First-principles data

* YPt3As (I4mm), (100) face, 8.0 Å film: LDA density of states within about 0.2 eV of the Fermi level 0.647 states/eV per atom